Computed values

langasite-type Ba3Ga3Si2NbO14, antimony-for-silicon substitution (Sb_Si), site fraction 1/4 by DFT (r2SCAN) -> energy of substitution 7.28 eV